DFT results

Compound	Case	Method	Remark	C_Q (e²qQ/h) of ¹⁷O [MHz]
amorphous form of InGaZnO4	O atom (bonded to 1 Ga and 2 Zn; to 1 In, 1 Ga and 2 Zn without the defect; 3.02 Å from the defect) at an O vacancy (charge 0; the missing O was bonded to 1 Ga and 2 Zn; nearest metals Ga at 1.5 Å, Zn at 1.5 Å, Zn at 2.2 Å, Ga at 3.2 Å and Ga at 3.6 Å)	LAK on r2SCAN geometries	such values missed their lab check; a learned potential made the glass; the sign means little, as η is near 1	3.24